Ta5Pt (Cmmm), lattice parameters set to V5Pt values by DFT-HSE06 (remark: without LO-TO splitting) → highest optical phonon frequency at Γ 285 cm-1
MgHgZn2Te4 (P3m1), -3% (0001) biaxial strain, out-of-plane dimension fixed by DFT-HSE06 (remark: without LO-TO splitting) → highest optical phonon frequency at Γ 296 cm-1
Al4PAs2Sb (I-42m), +1% uniaxial strain along [100] by DFT-r2SCAN (remark: without LO-TO splitting) → highest optical phonon frequency at Γ 408 cm-1
AgCuAl (P-3m1) by DFT-PBEsol (remark: without LO-TO splitting) → highest optical phonon frequency at Γ 282 cm-1
Na2HgSiS4 (I-42m), ε_[110] = -4.5%, uniaxial by PET-OMAD-S (machine-learned potential) (remark: without LO-TO splitting) → highest optical phonon frequency at Γ 542 cm-1
MgPo (F-43m) by PBEsol+SOC (remark: without LO-TO splitting) → highest optical phonon frequency at Γ 214 cm-1
Y2ScInN4 (Pmmm) by MACE-MPA-0+D3(BJ) (machine-learned potential) (remark: without LO-TO splitting) → highest optical phonon frequency at Γ 582 cm-1
Mg6ZrO8 (Fm-3m) by DFT-r2SCAN (remark: without LO-TO splitting) → highest optical phonon frequency at Γ 689 cm-1
Sc3N2 (P-3m1), +1% biaxial strain in the (0001) plane by DFT-HSE06 (remark: without LO-TO splitting) → highest optical phonon frequency at Γ 541 cm-1
WPdCo (Cmcm) by DFT-r2SCAN (remark: without LO-TO splitting) → highest optical phonon frequency at Γ 287 cm-1
In3Al2AsSb4 (R3m), at 0.5 GPa by DFT-r2SCAN (remark: without LO-TO splitting) → highest optical phonon frequency at Γ 352 cm-1
In5NP3As (Imm2), uniaxially strained by -3% along [100], zero transverse strain by GFN1-xTB (tight binding) (remark: without LO-TO splitting) → highest optical phonon frequency at Γ 398 cm-1
CsPSSe2 (Immm), ε_[100] = -1.6%, uniaxial by DFT-r2SCAN (remark: without LO-TO splitting) → highest optical phonon frequency at Γ 519 cm-1
Ag2MgSiS3Se (Cm) by DFT-r2SCAN (remark: without LO-TO splitting) → highest optical phonon frequency at Γ 498 cm-1
CsRb2Cl3 (P-3m1) by DFT-HSE06 (remark: without LO-TO splitting) → highest optical phonon frequency at Γ 148 cm-1
Mn4Pt4BiSb3 (P-43m) by DFT-r2SCAN (remark: without LO-TO splitting) → highest optical phonon frequency at Γ 205 cm-1
HfRuCoGa (F-43m) by DFT-HSE06 (remark: without LO-TO splitting) → highest optical phonon frequency at Γ 242 cm-1
CaAu2Al (P63/mmc) by PET-OMat-S (machine-learned potential) (remark: without LO-TO splitting) → highest optical phonon frequency at Γ 250 cm-1
Cu2ZnSiS4 (Pmn21), +0.75% uniaxial strain along [001] by DFT-PBEsol (remark: without LO-TO splitting) → highest optical phonon frequency at Γ 509 cm-1
RuNi7 (Fm-3m) by DFT-HSE06 (remark: without LO-TO splitting) → highest optical phonon frequency at Γ 284 cm-1
GeF3 (Fm-3m) by DFT-PBEsol (remark: without LO-TO splitting) → highest optical phonon frequency at Γ 593 cm-1
SrCu2SiS3Se (P1) by DFT-r2SCAN (remark: without LO-TO splitting) → highest optical phonon frequency at Γ 511 cm-1
Zr4Nb3 (I4/mmm) by DFT-r2SCAN (remark: without LO-TO splitting) → highest optical phonon frequency at Γ 178 cm-1
HgSnF6 (R-3) by DFT-PBEsol (remark: without LO-TO splitting) → highest optical phonon frequency at Γ 567 cm-1